First-principles data

- TiSHCl [R3m]: rVV10 reflectivity R(λ = 589 nm) 32.34 %, refractive index n (λ = 589 nm) 3.597, extinction coefficient at 589 nm 0.365, refractive index n (λ = 193 nm) 1.274, extinction coefficient at 193 nm 1.595
- BaEuCu2Se2F2 [P4mm]: MS-PBEl reflectivity R(λ = 589 nm) 21.92 %, refractive index n (λ = 589 nm) 2.739, extinction coefficient at 589 nm 0.229, refractive index n (λ = 193 nm) 2.850, extinction coefficient at 193 nm 1.490